Formula & System & Functional & Remark & Result \\
\hline
bare Si0.5Ge0.5(100), with buckled dimers (p(2×2)) & O atom (bonded to H and O, and to Si of the surface) of intact adsorbed H2O2, coverage 0.82 per nm² & r2SCAN ΔSCF on r2SCAN+rVV10 geometries & one random arrangement of the alloy; at best metastable, as a reacted form is lower; less sure, as electrons probably drifted into a level that the hole pulls down & E_B(O 1s) (adsorbate-free surface E_vac = 0, calibrated to one experimental line) 539.31 eV \\
(010) β-Ga2O3 hydroxylated to 5.8 bridging and 5.8 terminal OH/nm² & surface O atom (bonded to 2 H and Ga; donating an H bond to O; 0.1 Å below the adsorbate-free surface's top heavy atom) beside reacted acetylacetone (enol) (split into C5H7O2 (on Ga) and H (on O)), θ = 0.73 nm⁻² & PBEsol ΔSCF on r2SCAN+rVV10 geometries & its lab check passed, but had no case like this; other products may be lower & E_B(O 1s) (adsorbate-free surface E_vac = 0, calibrated to one experimental line) 538.58 eV; ΔBE(O 1s) vs. the substrate peak 2.80 eV \\
hydroxylated anatase TiO2(001), with 4.7 terminal OH per nm² & surface O atom (bonded to Ti, and to Al of the adsorbate; accepting an H bond from O; 0.1 Å below the adsorbate-free surface's top heavy atom) beside the adsorbed product of the step O-H* + AlMe3 → O-AlMe2* + CH4, coverage 0.78 per nm² & HSE06 ΔSCF on r2SCAN+rVV10 geometries & its lab check passed, but had no case like this; the real surface's full reconstruction is left out; the product may have lower forms & E_B(O 1s) (adsorbate-free surface E_vac = 0, calibrated to one experimental line) 535.60 eV; ΔBE(O 1s) vs. the substrate peak -0.15 eV \\
hydroxylated m-HfO2(-111) slab with 2.3 singly coordinated and 2.3 bridge-bonded OH groups per nm² of surface & surface O atom (bonded to Hf, and to Si of the adsorbate; accepting an H bond from O; level with the adsorbate-free surface's top heavy atom) beside the adsorbed product of the step O-H* + SiH3(NSi2H6) → O-SiH3* + disilazane, θ = 0.76 nm⁻² & r2SCAN ΔSCF on r2SCAN+rVV10 geometries & its lab check passed, but had no case like this; the product may have lower forms & E_B(O 1s) (adsorbate-free surface E_vac = 0, calibrated to one experimental line) 535.35 eV; ΔBE(O 1s) vs. the substrate peak 0.14 eV; O 1s BE shift from the substrate line (initial-state part only) -0.45 eV; final-state component of the O 1s CLS (referenced to the substrate line) 0.59 eV \\